Simulation summary

| crystal | case | method | remark | solution energy (against bulk Sb) [eV] | solution energy (against a free Sb atom) [eV] |
|---|---|---|---|---|---|
| amorphous BN (sp²-bonded) containing one interstitial Sb atom | total charge +2, E_F halfway between the band edges, sample mean over cells with the metal at each cell's lowest-energy site | r2SCAN+rVV10 on r2SCAN geometries | not checked against measurements; the glass is a bond-switching model; the glass settled further in some cells | 2.52 | -0.27 |